DFT results

## wurtzite GaN (P6₃mc, no. 186), substitutional iridium impurity at the gallium site, charge -1, spin 3/2, about C3v symmetry, nucleus: N with 3 Ga at 1.90 Å and 1 Ir at 2.11 Å, 2.11 Å from the atom with the most spin
r2SCAN on HSE06 geometries results
remark: in a test radical the isotropic part was over 25% off the all-electron value
a_iso(¹⁴N): 6.65 MHz
¹⁴N anisotropic hyperfine constant b (A∥ = a + 2b): 1.17 MHz